Calculated properties

Within r2SCAN+U, WO2F in #7 is found to have a cell volume per atom of 14.5 A^3/atom.
CeTiAsO2 in #63 was studied in DFT (r2SCAN), where its avg. Bader vol. (Ce) equals 16.9 Å^3, its avg. Bader vol. (Ti) equals 9.0 Å^3, its avg. Bader vol. (As) equals 25.9 Å^3 and its avg. Bader vol. (O) equals 12.3 Å^3.
Ca(HF2)2 in #70 was studied in DFT (r2SCAN), where its elastic stiffness C11 equals 131 GPa, its elastic stiffness C12 equals 71.4 GPa, its elastic stiffness C13 equals 32.9 GPa, its elastic stiffness C22 equals 101 GPa, its elastic stiffness C23 equals 43.7 GPa and its elastic stiffness C33 equals 65.6 GPa.
Ba2Au3Sn4Sb in #115 was studied in DFT (r2SCAN), where its N(E_F) including spin-orbit coupling equals 0.34 per eV per atom.
Within DFT (r2SCAN), Ta3Ga in #82 is found to have a per-atom electron population of the occupied Ta(5d) states of 4.0, a DOS-weighted average of E − E_F over occupied Ta 5d states of -2.06 eV, a per-atom electron population of the occupied Ga(4s) states of 1.1, a DOS-weighted average of E − E_F over occupied Ga 4s states of -7.40 eV, a per-atom electron population of the occupied Ga(4p) states of 2.6 and a DOS-weighted average of E − E_F over occupied Ga 4p states of -3.03 eV.
RbAgMnCl6 in #5 was studied in r2SCAN+U+rVV10, where its energy above the convex hull equals 67 meV per atom and its D_calc equals 2.92 g cm⁻³.
Within DFT (r2SCAN), Ba2ZrTiO6 in #225 is found to have an elastic stiffness C11 of 316 GPa, an elastic stiffness C12 of 101 GPa and an elastic stiffness C44 of 108 GPa.
Within DFT (r2SCAN), Sc5PTe4 in #166 is found to have a D(E_F) of 0.62 per eV per atom.